First-principles data

According to r2SCAN+rVV10, the reaction P-O + H2S → P-SH + H-O of one molecule with one P-O bond in P-doped silica glass (PSG, atomic P/Si = 1/8, Si<sub>32</sub>P<sub>4</sub>O<sub>74</sub> supercell) (before reaction, molecule next to a 1.58 Å scissile bond chosen as representative, where the attacked phosphorus has 4 O ligands and the leaving oxygen binds 2 P at 132° to the bond) (remark: the glass is a bond-switching model) has a Bader charge of the attacked P of 3.77 e, a Bader charge of the leaving O of -1.55 e, a Bader charge of the molecule's S of 0.08 e and a Bader charge of the transferred H of -0.04 e.